First-principles data

rev-vdW-DF2 run on OH on the (211) surface of rhodium precovered with 5.6 chlorine atoms per nm², cell cross-section 1.07 nm^2 (remark: this method missed its lab check on clean surfaces) finished: ΔE_form (ref. H2O(g) and H2(g)) = 0.11 eV, coverage-induced change in adsorption energy from the clean surface (positive if weaker) = 0.69 eV
r2SCAN run on Al3Zr (I4/mmm), free-standing 0.96 nm diameter [110] nanowire, D023 structure, 24 atoms per repeat, as Al18Zr6, 300 K, current along the wire (remark: not checked against measurements; magnetic here, unlike the bulk, perhaps spuriously; functionals differ widely on its moments; another spin state competes) finished: ballistic conductance Gb with EF shifted by -0.2 eV = 2.80 G₀, ballistic conductance Gb with EF shifted by -0.1 eV = 1.81 G₀, ballistic conductance Gb with EF shifted by +0.1 eV = 2.71 G₀, ballistic conductance Gb with EF shifted by +0.2 eV = 2.34 G₀
HSE06 on r2SCAN geometries run on amorphous gallium-zinc oxide (1:2 Ga:Zn), O atom (bonded to 2 Ga and 1 Zn; 3.87 Å from the defect) at an O vacancy (charge +2; the missing O was bonded to 1 Ga and 2 Zn; nearest metals Zn at 1.8 Å, Ga at 1.9 Å, Zn at 2.2 Å, Ga at 3.1 Å and Zn at 3.4 Å) (remark: such values missed their lab check; a learned potential made the glass; includes a lasting rearrangement of the glass) finished: ¹⁷O quadrupolar coupling constant C_Q = 4.66 MHz
harmonic transition-state theory on optB88-vdW//rev-vdW-DF2 run on H atom transfer from adsorbed NH2 to the Al-terminated Ni2Al3(10-11) surface, leaving NH* (remark: the same calculation in rev-vdW-DF2 missed its lab check on barriers) finished: log10 of the forward rate constant in s⁻¹ at 200 °C = -1.1, log10 of the forward rate constant in s⁻¹ at 300 °C = 1.4, log10 of the forward rate constant in s⁻¹ at 400 °C = 3.2, base-10 logarithm of the per-site reverse rate constant in s⁻¹ at 300 °C and unit coverages = -1.2
ωB97M-V/SMD//B3LYP-D4 run on NH3-assisted hydrolysis of the Si–N bond in the silicon nitride cluster model Si(NHSiH3)(OH)2-NHSiH3 in aqueous solution, 3 additional explicit water molecules, 1 M etchant, associative mechanism (remark: this method missed its lab check) finished: ΔG(separated reactants → reactant complex) at 25 °C = 21.5 kJ mol⁻¹, ΔG at 25 °C from the separated reactants to the first transition state (Si–O bond formation with hydrogen transfer) = 54.8 kJ mol⁻¹, Gibbs energy change from the separated reactants to the first intermediate (adduct) at 25 °C = 53.4 kJ mol⁻¹, ΔG‡(TS2, H transfer) measured from the separated reactants at 25 °C = 68.5 kJ mol⁻¹, relative free energy at 25 °C of the adduct formed as the second intermediate, with the sum of the isolated reactants set to zero = 32.8 kJ mol⁻¹, relative Gibbs energy of the post-reaction complex (25 °C, separated reactants as zero) = -9.5 kJ mol⁻¹
HSE06 run on 4H-CSi, B-on-Si substitution adjacent to a C self-interstitial, lowest-energy configuration for each charge state (remark: not checked against measurements) finished: formation energy change ΔE_form at the VBM for defect charge +1 and a -1.5% hydrostatic change in cell volume = 44 meV, formation energy change ΔE_form at the VBM for defect charge +1 and a +1.5% hydrostatic change in cell volume = -44 meV, formation energy at -2% (001) biaxial strain relative to the unstrained crystal, charge state +1, Fermi level at the valence band maximum = 226 meV, formation energy at +2% (001) biaxial strain relative to the unstrained crystal, charge state +1, Fermi level at the valence band maximum = -110 meV, change in defect formation energy at -1% strain under uniaxial stress along [100] for charge state +1, most favorable orientation, Fermi level at the VBM = -24 meV, change in defect formation energy at +1% strain under uniaxial stress along [100] for charge state +1, most favorable orientation, Fermi level at the VBM = -67 meV
r2SCAN+rVV10 run on bare InAs(110) surface, reaction H2S(g) → SH* + H* (dissociative adsorption; SH goes to the In atom and H to the As atom) at two bonded surface atoms (bare In and bare As), periodic surface cell, 1.57 nm² finished: transition-state interatomic distance of the S–In bond made in the reaction = 2.59 Å, transition-state interatomic distance of the H–As bond made in the reaction = 1.69 Å, d(S–H) at the TS (bond cleaved) = 1.89 Å, lower bound on the imaginary frequency of the transition state = 740 cm^-1
optB88-vdW//rev-vdW-DF2 run on Cu(hfac)(vtms) adsorbed on Al/Cu-terminated η2-CuAl(001) (axes b < c < a), hfac: hexafluoroacetylacetonate, vtms: vinyltrimethylsilane, SiC5H12 (remark: the same calculation in rev-vdW-DF2 missed its lab check on binding energies) finished: harmonic Gibbs free energy of adsorption at 10 Pa and 200 °C = -2.59 eV, harmonic Gibbs free energy of adsorption at 10 Pa and 300 °C = -2.28 eV, harmonic Gibbs free energy of adsorption at 10 Pa and 400 °C = -1.97 eV
r2SCAN run on chromium at the coincidence-lattice interface of iridium (111) with the oxygen-terminated (0001) face of α-quartz SiO2, 1 solute per 0.83 nm², 13:4 surface unit cell match, twist angle 13.9°, SiO2 strain -0.4% and -0.4% (remark: not checked against measurements; an idealized interface, with no sites tried inside the SiO2; the partner has distorted; the fracture surfaces are metastable; the bare oxygen-rich face may have a lower form) finished: E_seg^FS, solute from a bulk substitutional site in Ir to the Ir fracture surface (negative = binding) = -0.39 eV
HSE06 run on Al2SbAs (P-4m2), Au on Al's site, an ordered alloy finished: zero-phonon line (ZPL) for hole capture at q = -1 = 0.71 eV, E_rel (h⁺ capture at q = -1) = 0.12 eV, mean phonon energy of the q → q + 1 hole-capture transition with q = -1 = 34 meV, lower limit of the Huang-Rhys parameter for hole capture at q = -1 = 3.7, classical barrier for nonradiative hole capture in charge state -1 = 0.69 eV, vertical emission energy for radiative hole capture by the -1 state = 0.59 eV
r2SCAN run on bixbyite O3Y2, Hf-on-Y substitution adjacent to a vacancy on the O sublattice, net charge +1, at the Y lattice position having 6 O atoms 2.25 to 2.33 Å away (remark: the vacancy's electrons may be shared out unevenly) finished: Bader partial charge q on one oxygen atom lying 4.6 Å from the defect center = -1.47 e
LAK with a full core hole on r2SCAN geometries run on amorphous indium gallium zinc oxide with an atomic ratio of In:Ga:Zn = 2:1:3, O atom (neighbours Zn at 2.00 Å (which has 4 O), In at 2.05 Å (5 O), In at 2.13 Å (6 O), Zn at 2.18 Å (5 O)), sample 6, generated by quenching, no defect introduced, smeared by 1 eV, energy axis anchored to the peak position measured for ZnO (remark: such values missed their lab check; a learned potential made the glass) finished: oxygen K-edge photoabsorption onset (defined by σ reaching 0.25 Mb) = 532.00 eV, center of mass of the O K-edge XAS spectrum between 528 and 548 eV = 538.25 eV, E_peak (O K-edge XAS, peak 1 of 2) = 534.2 eV, energy position of oxygen K-edge XANES peak 2 of 2 = 538.3 eV